Computed values

Formula; Symmetry; System; Theory; Result
K2ReBr6; Fm-3m; on the lattice of K2ReCl6; PBE; "mean nearest-neighbour (NN) spacing 2.738 Å; mean distance between the Br site and its first-shell neighbors 2.504 Å"
MgZnSiGeO6; R3; -; rigid-ion Morse (force field); cell volume per atom 9 Å^3/atom